{"compound": "low quartz (silicon(IV) oxide)", "system": "native O interstitial paired with Si-site P, charge +1, C1 symmetry, atom: the defect's O, with 1 O and 1 P as neighbours", "method": "r2SCAN meta-GGA", "bond angle O-O-P [degrees]": 102}